Crystal  Symmetry  Case  Functional  Remark  Result
orthorhombic Al2B3As3Sb2  Imm2, #44  +3% uniaxial strain along [010]  r2SCAN meta-GGA  -  DOS near EF (about ±0.2 eV) 0.094 states/eV per atom; strain energy per atom 7.921 meV/atom; σ (uniaxial, tension positive) 4.013 GPa
hexagonal ScV2B6  P63/mmc, #194  -  HSE06 hybrid DFT  doubtful: it includes the strain energy of another functional's geometry  E − E(P6/mmm order, 50% unlike pairs) -8.848 meV/atom
Fe5Co2Ni  R3m  +3.6% biaxial strain in the (0001) plane, other dimensions held  r2SCAN meta-GGA  -  DOS near EF (about ±0.2 eV) 0.668 states/eV per atom; spin polarisation near the Fermi level -56.75 %; largest single-site spin moment (m_max) 3.091 Bohr magnetons; strain energy per atom 38.61 meV/atom; mean in-plane stress σ∥ (positive = tensile) 13.88 GPa
rhombohedral Ti4AlC2N3  R3m, #160  -  DFT (PBEsol)  -  reflectivity at 589 nm 28.19 %; real refractive index (589 nm) 2.760; extinction coefficient κ (λ = 589 nm) 1.111; real refractive index (193 nm) 2.032; extinction coefficient κ (λ = 193 nm) 1.999
tetragonal Ta2Co  I4/mcm, #140  -1.6% uniaxial strain along [001]  EAM (force field)  -  strain energy per atom 1.577 meV/atom; σ (uniaxial, tension positive) -2.013 GPa
tetragonal WCu2Zn  P4/mmm, #123  -  PET-OMat-S (machine-learned potential)  -  c44 109.0 GPa; Hill-averaged Poisson ratio 0.310; polycrystalline P-wave velocity 4.576 km s⁻¹; polycrystalline shear wave velocity 2.402 km s⁻¹; elastic Debye temperature θD 336.4 K
rhombohedral Sb2S3  R-3c, #167  at 0.5 GPa  DFT-LDA  doubtful  electron effective mass 0.29 m0
Mn2N  Pnnm  -1% biaxial strain in the (001) plane  r2SCAN meta-GGA  -  distance from N to its farthest first-shell neighbor 1.955 angstrom; (001) out-of-plane strain 0.549 %